First-principles data

Compound; Symmetry; Theory; Energy of the lowest plasmon for the best-conducting or the mean polarisation [eV]
As2 Hf1 Sc2 Te1; P63/mmc, #194; r²SCAN, for the best-conducting or the mean polarisation; 18.21